Calculated properties

Within RPBE + harmonic transition-state theory on rescaled r2SCAN geometries and vibrations, S migration by the interstitial mechanism in Ru2Al3 (I4/mmm) (in the fastest direction, within the (001) plane, under 1 bar of S2, as if the solution stayed dilute and no compound formed) (remark: not checked against measurements) is found to have a log10 P (permeability in atoms/m/s, T = 100 °C) of -36.2, a log10 P (permeability in atoms/m/s, T = 400 °C) of -12.6 and a log10 P (permeability in atoms/m/s, T = 800 °C) of -1.6.
Interstitial Ar (Ar(i)) diffusion in MoN (molybdenum mononitride) (Pnma, #62) (at rest Ar takes a site of N and pushes that atom out, in the fastest direction, along [010], under 1 bar of Ar, as if the solution stayed dilute and no compound formed) was studied in r2SCAN + harmonic transition-state theory (remark: not checked against measurements; the defect's cell may have distorted, which slightly raises its energy; the small cell strains the interstitial, raising its energy; the barrier along one axis is at rougher settings; one hop wasn't confirmed by a DFT saddle, so a barrier may be higher), where its log10 P (permeability in atoms/m/s, T = 100 °C) equals -187.1, its log10 P (permeability in atoms/m/s, T = 400 °C) equals -97.3 and its log10 P (permeability in atoms/m/s, T = 800 °C) equals -55.6.
Interstitial Cl (Cl(i)) diffusion in Ni2Al3 (P-3m1, #164) (in the fastest direction, within the (001) plane, under 1 bar each of HCl and H2, as if the solution stayed dilute and no compound formed) was studied in r2SCAN + harmonic transition-state theory (remark: not checked against measurements; the lowest interstitial has a host atom off its site, which may take a high barrier to reach; in the undisturbed crystal it would dissolve less, bind to vacancies much more strongly and perhaps move faster; one hop wasn't confirmed by a DFT saddle, so a barrier may be higher; reaching this path from the most stable site may cost more), where its log10 P (permeability in atoms/m/s, T = 100 °C) equals -37.9, its log10 P (permeability in atoms/m/s, T = 400 °C) equals -13.2 and its log10 P (permeability in atoms/m/s, T = 800 °C) equals -1.7.
Within PBEsol + harmonic transition-state theory on rescaled r2SCAN geometries and vibrations, interstitial Ar (Ar(i)) diffusion in OsAl (Pm-3m, #221) (under 1 bar of Ar, as if the solution stayed dilute and no compound formed) (remark: not checked against measurements; the small cell strains the interstitial, raising its energy; the small cell strains the saddle, raising its energy) is found to have a log10 P (permeability in atoms/m/s, T = 100 °C) of -151.8, a log10 P (permeability in atoms/m/s, T = 400 °C) of -77.3 and a log10 P (permeability in atoms/m/s, T = 800 °C) of -42.7.
H migration by the interstitial mechanism in TaSi2 (P6222) (no tunneling, in the fastest direction, along [001], under 1 bar of H2, as if the solution stayed dilute and no compound formed) was studied in r2SCAN+rVV10 + harmonic transition-state theory on rescaled r2SCAN geometries and vibrations (remark: not checked against measurements), where its log10 P (permeability in atoms/m/s, T = 100 °C) equals -0.7, its log10 P (permeability in atoms/m/s, T = 400 °C) equals 8.2 and its log10 P (permeability in atoms/m/s, T = 800 °C) equals 12.5.
Within r2SCAN+rVV10 + harmonic transition-state theory on rescaled r2SCAN geometries and vibrations, P migration by the interstitial mechanism in PtAl2 (Fm-3m) (at rest P takes a site of Pt and pushes that atom out, under 1 bar of P2, as if the solution stayed dilute and no compound formed) (remark: not checked against measurements; the lowest interstitial has a host atom off its site, which may take a high barrier to reach; in the undisturbed crystal it would dissolve less, bind to vacancies much more strongly and perhaps move faster; reaching this path from the most stable site may cost more; beyond the dilute limit, so only a formal value) is found to have a log10 P (permeability in atoms/m/s, T = 100 °C) of 2.2, a log10 P (permeability in atoms/m/s, T = 400 °C) of 9.4 and a log10 P (permeability in atoms/m/s, T = 800 °C) of 12.8.
Within PBEsol + harmonic transition-state theory on rescaled r2SCAN geometries and vibrations, interstitial F (F(i)) diffusion in TiTaN2 (I41/amd, #141) (in the fastest direction, nearly isotropic, under 1 bar of F2, as if the solution stayed dilute and no compound formed) (remark: not checked against measurements; the real crystal is probably full of vacancies, unlike this ideal one) is found to have a log10 P (permeability in atoms/m/s, T = 100 °C) of -23.1, a log10 P (permeability in atoms/m/s, T = 400 °C) of -4.7 and a log10 P (permeability in atoms/m/s, T = 800 °C) of 3.9.
Ar migration by the interstitial mechanism in Pd (Fm-3m) (at rest Ar takes a site of Pd and pushes that atom out, under 1 bar of Ar, as if the solution stayed dilute and no compound formed) was studied in r2SCAN + harmonic transition-state theory (remark: not checked against measurements; run without spin, though r2SCAN would give the crystal moments; the small cell strains the interstitial, raising its energy; the small cell strains the saddle, raising its energy; a lower path may have been missed; reaching this path from the most stable site may cost more), where its log10 P (permeability in atoms/m/s, T = 100 °C) equals -100.7, its log10 P (permeability in atoms/m/s, T = 400 °C) equals -48.7 and its log10 P (permeability in atoms/m/s, T = 800 °C) equals -24.5.
Within RPBE + harmonic transition-state theory on rescaled r2SCAN geometries and vibrations, interstitial O (O(i)) diffusion in Nb4N3 (I4/mmm, #139) (at rest O takes a site of N and pushes that atom out, in the fastest direction, within the (001) plane, under 1 bar of O2, as if the solution stayed dilute and no compound formed) (remark: not checked against measurements; the lowest interstitial has a host atom off its site, which may take a high barrier to reach; in the undisturbed crystal it would dissolve less, bind to vacancies more strongly and perhaps move faster; one saddle of the network is mostly a move of host atoms, with an assumed prefactor; a lower path may have been missed; reaching this path from the most stable site may cost more; beyond the dilute limit, so only a formal value) is found to have a log10 P (permeability in atoms/m/s, T = 100 °C) of 2.4, a log10 P (permeability in atoms/m/s, T = 400 °C) of 9.3 and a log10 P (permeability in atoms/m/s, T = 800 °C) of 12.6.
Within RPBE + harmonic transition-state theory on rescaled r2SCAN geometries and vibrations, interstitial Cl (Cl(i)) diffusion in Ti2N (dititanium nitride) (P42/mnm, #136) (at rest Cl takes a site of N and pushes that atom out, in the fastest direction, along [001], under 1 bar each of HCl and H2, as if the solution stayed dilute and no compound formed) (remark: not checked against measurements; the lowest interstitial has a host atom off its site, which may take a high barrier to reach; in the undisturbed crystal it would dissolve less, bind to vacancies more strongly and perhaps move faster; one saddle of the network is mostly a move of host atoms, with an assumed prefactor; reaching this path from the most stable site may cost more) is found to have a log10 P (permeability in atoms/m/s, T = 100 °C) of -27.9, a log10 P (permeability in atoms/m/s, T = 400 °C) of -8.1 and a log10 P (permeability in atoms/m/s, T = 800 °C) of 1.2.
Interstitial N (N(i)) diffusion in Ti5Si3 (pentatitanium trisilicide) (P63/mcm, #193) (in the fastest direction, along [001], under 1 bar of N2, as if the solution stayed dilute and no compound formed) was studied in r2SCAN+rVV10 + harmonic transition-state theory on rescaled r2SCAN geometries and vibrations (remark: not checked against measurements; beyond the dilute limit, so only a formal value), where its log10 P (permeability in atoms/m/s, T = 100 °C) equals 28.7, its log10 P (permeability in atoms/m/s, T = 400 °C) equals 23.6 and its log10 P (permeability in atoms/m/s, T = 800 °C) equals 21.4.
Within r2SCAN + harmonic transition-state theory, C migration by the interstitial mechanism in Mo3Al (Pm-3n) (under 1 bar each of CH4 and H2, as if the solution stayed dilute and no compound formed) (remark: not checked against measurements) is found to have a log10 P (permeability in atoms/m/s, T = 100 °C) of -28.1, a log10 P (permeability in atoms/m/s, T = 400 °C) of -3.1 and a log10 P (permeability in atoms/m/s, T = 800 °C) of 8.7.